Calculated properties

Crystal  Space group  Case  expt.  Functional  Remark  Electron effective mass m* [mₑ]
HfTi3O8  Cm  -1% biaxial strain in the (100) plane  -  GFN1-xTB (tight binding)  doubtful  3.74
InGaAl2O6  R3  -  -  SCAN  -  0.31
MgZnSn2O6  R3  -  -  PBEsol  -  0.24
PtZrTiS6  -  isolated sheet, biaxial in-plane strain ε = +0.75%  -  r²SCAN  -  1.10
tetragonal BaTiO3  -  (110) in-plane biaxial strain of -1.2%  BaTiO3 (P4mm): electron mass = 6.5 m_e (n-type)  r²SCAN  -  0.66
tetragonal Ruddlesden-Popper Sr3Hf2O7  I4/mmm  at p = 1.5 GPa  -  PBEsol  -  0.48
Li2CO3  C2/m  -  -  PBE  -  2.01
ScGaN2  R-3m  -  -  LDA  -  0.49
In4YSc3N8  P3m1  (11-20) in-plane biaxial strain of -1%  -  PBEsol  -  0.20
Sc3GaO6  R3  (11-20) biaxial strain, ε∥ = +3%, ε⊥ = 0  -  revTPSS  -  1.61
AlB3N4  Imm2  -  -  rev-vdW-DF2  -  0.65
GaAlS3  R-3  -  -  PBE  -  0.13
BaCaF2Br2  R3m  -  -  LAK  -  0.48
KCa4AsO3  P-6m2  -  -  PBE  -  0.38
Mg3ZnO4  Imm2  +2% uniaxial strain along [100], other dimensions held  -  PBEsol  -  0.29
Ge2NBr  Pmn21  -  -  rev-vdW-DF2  -  0.30